- Ce in place of Zr at the 180° domain wall on (010) in polar orthorhombic (Pca21) ZrO2, with the tetragonal pattern kept and the polar layers in register, charge 0, defect at (0, 0, 0) of the non-polar parent's cell, one defect per 54 Å² of wall: PBEsol on r2SCAN+rVV10 geometries (remark: not checked against measurements) E_bind (defect–wall, positive when attractive) 0.281 eV, absolute energy difference between the two domains 0.001 eV